Pt(111) on YPd3(111), lattice match 2 by r2SCAN+rVV10 => W_sep 4.10 J/m², shortest nearest-neighbour distance across the interface 2.78 Å, junction contact potential 1.57 eV
Fe(110) on ScAlN2(110) [wurtzite (10-10)] by r2SCAN+rVV10 (remark: this method failed a lab check: work of separation) => W_sep 2.62 J/m²
SrO(100) on Ba4Sb2O(001) by r2SCAN+rVV10 => W_sep 0.576 J/m², shortest nearest-neighbour distance across the interface 2.65 Å, interface dipole -1.10 eV
RuAl(110) on Zr-ended SrZrO3(101) (orthorhombic perovskite structure) by r2SCAN+rVV10 (remark: this method failed a lab check: a work of adhesion's change between two substrates) => W_sep 1.66 J/m², adhesion work (no more than twice the surface energy of the metal) 1.66 J/m², equilibrium wetting angle θeq 113 °
R3m BaTiO3(11-20) on P21/m TiS3(001) by r2SCAN+rVV10 => W_sep 0.328 J/m², shortest nearest-neighbour distance across the interface 2.79 Å, interface dipole 0.00242 eV
Bi2Te3(0001) on BaZnOS(001) by r2SCAN+rVV10 => W_sep 0.246 J/m², shortest nearest-neighbour distance across the interface 3.36 Å, interface dipole 0.305 eV
P4/mmm FePt(001) on R-3m CuCrO2(1-102) by r2SCAN+rVV10 (remark: this method failed a lab check: work of separation) => W_sep 2.16 J/m²
ThOTe(001) on HfSiO4(110) by r2SCAN+rVV10 => W_sep 0.235 J/m², shortest nearest-neighbour distance across the interface 3.26 Å, interface dipole -0.123 eV
ScS(100) on ZrSe2(0001) by r2SCAN+rVV10 (remark: this method failed a lab check: work of separation) => W_sep 0.782 J/m²
GaSb(110) on Ag2O3(010) by r2SCAN+rVV10 => W_sep 4.59 J/m², shortest nearest-neighbour distance across the interface 1.79 Å, interface dipole -1.39 eV
Ta(110) on AlF3(01-12) by r2SCAN+rVV10 (remark: this method failed a lab check: work of separation) => W_sep 0.984 J/m²
RbAu(110) on SnO2(100) by r2SCAN+rVV10 => W_sep 0.943 J/m², shortest nearest-neighbour distance across the interface 2.78 Å, interface dipole -3.26 eV
SnTe(110) on WSe2(0001), lattice match 2 by r2SCAN+rVV10 => W_sep 0.310 J/m², shortest nearest-neighbour distance across the interface 3.62 Å, interface dipole 0.00211 eV
Fm-3m ZrN(100) on Fm-3m Cu(110), fit 4 by r2SCAN+rVV10 => W_sep 2.09 J/m², shortest nearest-neighbour distance across the interface 2.10 Å, junction contact potential -2.40 eV
cubic GeTe(100) on Ba2SnO4(001), lattice match 2 by r2SCAN+rVV10 => W_sep 0.637 J/m², shortest nearest-neighbour distance across the interface 1.80 Å, interface dipole 2.23 eV
Fm-3m Na2Te(111) on P63/mmc WSe2(0001) by r2SCAN+rVV10 => W_sep 0.268 J/m², shortest nearest-neighbour distance across the interface 3.00 Å, interface dipole -0.325 eV
R-3m KNdS2(10-14) on P4mm BaTiO3(110), fit 2 by r2SCAN+rVV10 => W_sep 0.785 J/m², shortest nearest-neighbour distance across the interface 2.34 Å, interface dipole 0.173 eV
Ibam Ba2ZnAs2(110) on P-3m1 SnS2(0001) by r2SCAN+rVV10 => W_sep 0.650 J/m², shortest nearest-neighbour distance across the interface 3.06 Å, interface dipole -2.97 eV
I41/amd Sn(101) on Fm-3m Cu(111), fit 2 by r2SCAN+rVV10 => W_sep 2.16 J/m², shortest nearest-neighbour distance across the interface 2.59 Å, junction contact potential -0.769 eV
BaZrO3(100) on YSF(10-10) by r2SCAN+rVV10 => W_sep 0.676 J/m², shortest nearest-neighbour distance across the interface 2.11 Å, interface dipole -0.862 eV
Y2MoO6(010) on ZrSe3(001), lattice match 2 by r2SCAN+rVV10 => W_sep 0.325 J/m², shortest nearest-neighbour distance across the interface 3.07 Å, interface dipole 0.332 eV
I41/a BaWO4(001) on C2/m BiSe2(100) by r2SCAN+rVV10 => W_sep 0.440 J/m², shortest nearest-neighbour distance across the interface 2.38 Å, interface dipole -0.922 eV
P-3m1 ZrTe2(0001) on Pm-3m TiIr3(111) by r2SCAN+rVV10 => W_sep 1.57 J/m², shortest nearest-neighbour distance across the interface 2.66 Å, junction contact potential -0.000489 eV
LaAsTe(001) on PbClF(001) by r2SCAN+rVV10 => W_sep 0.593 J/m², shortest nearest-neighbour distance across the interface 2.89 Å, interface dipole -0.572 eV